Calculated properties

Task: estimate the WC result for CaMnRuSi2 in I-4m2.
Answer: density of states N(E) averaged over approximately EF ± 0.4 eV 0.519 states/eV per atom, DOS spin polarization near EF -8.78 % and largest on-site spin moment 2.561 Bohr magnetons

Task: estimate the r2SCAN result for Sr8TeSe3H8 in C2/m.
Answer: cell volume per atom 21 Å3/atom

Q: What does TM give for a Pb atom occupying a Tl lattice site (PbTl) in Tl2Pt2O7 in Fd-3m (1 of 8 replaced)?
A: The theoretical largest energy gap near the Fermi level is 0.594 eV and the theoretical gap between the highest occupied and lowest unoccupied levels is 0.000 eV.

Task: estimate the BLYP result for Ge substituting for In in Y6RuIn2 in P31m (1 in 6).
Answer: density of states N(E) averaged over approximately EF ± 0.4 eV 1.103 states/eV per atom

Task: estimate the r2SCAN result for a Cl atom occupying a S lattice site (ClS) (site 2 of 10) in CuZn3InS5 in P1 (5% Cl-doped).
Answer: unit-cell edge length a 6.339 Å, cell length b 6.713 Å, unit cell dimension c 10.18 Å, mean dopant–neighbour distance over the 4 closest atoms 2.622 Å and volumetric strain based on volume per atom 1.222 %

Q: What does r2SCAN give for a Fe atom occupying a Zn lattice site (FeZn) in Ag2ZnI4 in Pmn21 (1 of 4 replaced)?
A: The net spin magnetisation per cell is 4 Bohr magnetons and the largest on-site spin moment is 3.506 Bohr magnetons.

Q: What does PBEsol give for Ca2AuN (110) in Cmcm (d_slab = 3.4 Å)?
A: The CBM depth below vacuum is 2.1 eV.

Q: What does MACE-MPA-0 (machine-learned potential) give for Sc9Al3O2 in P-3m1?
A: The bulk elastic modulus is 75 GPa.

Task: estimate the PBEsol result for ordered ZnS0.25Te0.75 (100) in I-42m (d_slab = 5.9 Å).
Answer: CBM depth below vacuum 4.2 eV

Task: estimate the PET-MAD-S 1.6 (machine-learned potential) result for MnP-type ZrTe (110) (d_slab = 6.7 Å) (remark: doubtful: the cells may differ in a second way, such as a distortion that only some of them made, so their differences needn't come from the stated change).
Answer: γ_surf 1.1 J m⁻²

Q: What does r2SCAN give for a N atom occupying a S lattice site (NS) (site 1 of 3) in BaCaGeS4 in P21/m (1 of 16 replaced)?
A: The net spin magnetisation per cell is 1 Bohr magnetons and the largest on-site spin moment is 0.639 Bohr magnetons.

Q: What does LDA give for SrCaPt2Al6 in Amm2?
A: The density of states N(E) averaged over approximately EF ± 0.4 eV is 0.459 states/eV per atom.

Task: estimate the PBEsol result for Rh3Co2Ru2Ti in Pmm2.
Answer: total magnetic moment per atom 0.4 μB/atom

Task: estimate the r2SCAN result for a neutral missing Zr atom (VZr) (site 2 of 3) in YZr5N6 in C2/m (36-atom supercell, elemental reference states).
Answer: formation energy E_f 2.8 eV

Q: What does SevenNet-0 (machine-learned potential) give for a neutral interstitial H atom (H_i) in MnPd2Au in P4/mmm (32-atom supercell, elemental reference states) (remark: doubtful: it relaxed to a cell whose proportions differ from the given one's by over 8%)?
A: The formation energy E_f is 1.1 eV.

Task: estimate the HSE06 result for Nb4CoAs (101) in P4/mcc (d_slab = 7.8 Å).
Answer: work function φ 4.1 eV

Task: estimate the r2SCAN+D3(BJ) result for a neutral missing Sr atom (VSr) (site 2 of 2) in Sr4AuN2I in R-3m (supercell size: 32 atoms).
Answer: net spin magnetisation per cell 2 Bohr magnetons and largest on-site spin moment 0.630 Bohr magnetons

Q: What does DD-r2SCANH give for a Zr atom occupying a La lattice site (ZrLa) in LaCoH6 in R-3m (1 of 4 replaced) (remark: doubtful)?
A: The net spin magnetisation per cell is 0.250 Bohr magnetons and the largest on-site spin moment is 0.111 Bohr magnetons.

Q: What does r2SCAN+D3(BJ) give for Sc5Ag4Al in P4/mmm?
A: The ΔEf is -0.3 eV/atom.

Q: What does LDA give for Sn6Se11S in Cm (remark: doubtful: it includes the strain energy of another functional's geometry)?
A: The ΔE_mix vs. R-3m SnS2 and R-3m SnSe2 is 1.937 meV atom⁻¹.

Q: What does r2SCAN give for a P atom occupying an O lattice site (PO) in melanothallite (Cu2OCl2) (1 of 6 replaced)?
A: The unit-cell edge length a is 7.516 Å, the cell length b is 9.994 Å, the unit cell dimension c is 9.873 Å, the mean dopant–neighbour distance over the 4 closest atoms is 2.238 Å and the volumetric strain based on volume per atom is 4.303 %.

Q: What does HSE06 give for a Cd atom occupying a Zr lattice site (CdZr) (12-fold site) in Zr5Te4 in I4/m (1 of 15 replaced)?
A: The substitution energy E_sub is 1.1 eV.

Q: What does r2SCAN+rVV10 give for In3AlN2As2 (010) in Cm (d_slab = 3.6 Å)?
A: The VBM depth below vacuum is 5.5 eV.

Task: estimate the rVV10 result for a sheet of CdSn2I6 in C2/m (1 layer).
Answer: ΔEf -0.8 eV/atom